DFT results

r2SCAN ΔSCF on r2SCAN+rVV10 geometries predicts that a surface Ga atom (bonded to 3 O, and to Cl of the adsorbate; 0.2 Å below the adsorbate-free surface's top heavy atom) beside intact adsorbed SiMe3Cl on adsorbate-free β-Ga2O3(010) (coverage 0.73 per nm²) (remark: its lab check passed, but had no case like this; the surface is metastable, as it has a lower form; at best metastable, as a reacted form is lower) has a core-level Ga 2p3/2 binding-energy shift (relative to the substrate's own line) of 0.24 eV, an initial-state part of the Ga 2p3/2 shift (relative to the substrate's own line) of 0.37 eV and a final-state (screening) part of the Ga 2p3/2 shift (relative to the substrate's own line) of -0.13 eV.